DFT results

According to HSE06, the Mg_Al–La_Al pair in alpha-Al₂O₃ (remark: the host may rearrange around La_Al–Mg_Al(+1); another spin is within 0.1 eV) has a net spin moment (charge +1) of 2 μB.
At the HSE06 level, P on Si's site next to interstitial H in Si2N2O [Cmc21] (remark: P_Si–H_i(+2) is lower with its parts further apart) shows a net spin moment (charge +2) of 0 μB.